Simulation summary

SrHOBr in #186 / HSE06+BSE / RI at 589 nm (incl. excitons): 1.867